Calculated properties

compound, symmetry, method, result
RhIr3, "Cmmm, orthorhombic", DFT (r2SCAN), reflectivity (450 nm) 77 %; reflectivity (550 nm) 76 %; reflectivity (633 nm) 76 %; reflectivity (650 nm) 76 %
KHgI3·H2O, "Pna2_1, orthorhombic", r2SCAN+rVV10, Pugh's ratio B/G 2.42; longitudinal acoustic velocity 2.07 km s⁻¹; transverse acoustic velocity 1.07 km s⁻¹; average sound velocity 1.19 km s⁻¹; Debye temperature θD 117 K; amorphous limit of the lattice thermal conductivity 0.25 W/(m·K)